We ran r2SCAN+rVV10 on a bilayer of GaSe-type Ga2SSe (Se-Ga-Ga-S from the bottom) on GaSe-type Ga2SSe (S-Ga-Ga-Se from the bottom) midway between AbbA BaaB and AbbA CbbC stacking (sites lettered from the bottom, anions in capitals) (remark: not checked against measurements) and found that its energy vs. the AbbA BaaB stacking is 14.31 meV per unit cell and its vdW gap d_vdW (atomic plane to atomic plane) is 3.438 Å.